First-principles data

Calculations on monoclinic Ta2W2Se6TeS [Cm] with BEEF-vdW (remark: doubtful: the cell and its end members may not have kept one structure) yield a ΔE_mix vs. Pm TaWSe3Te and Pm TaWSe3S of -1.786 meV/atom.